Task: estimate the r2SCAN on HSE06 geometries result for the Sc_Al–v_Al center in wurtzite AlN (charge 0, spin 3/2, about Cs symmetry, nucleus: Al with 4 N at 1.88 to 1.89 Å, 1.89 Å from the atom with the most spin, mean of 2 alike) (remark: the isotropic part lacks core polarization).
Answer: isotropic ²⁷Al hyperfine coupling a -7.77 MHz and axial ²⁷Al hyperfine coupling b (A∥ = a + 2b) 0.42 MHz

Task: estimate the r2SCAN on HSE06 geometries result for the C_O–Zn_Al center in α-Al2O3 in R-3c, no. 167 (charge 0, spin 1/2, about C1 symmetry, nucleus: Al with 5 O at 1.87 to 1.98 Å and 1 C at 1.94 Å, 1.94 Å from the atom with the most spin) (remark: this charge is never the stable one; the isotropic part lacks core polarization).
Answer: isotropic ²⁷Al hyperfine coupling a -41.1 MHz and axial ²⁷Al hyperfine coupling b (A∥ = a + 2b) -0.64 MHz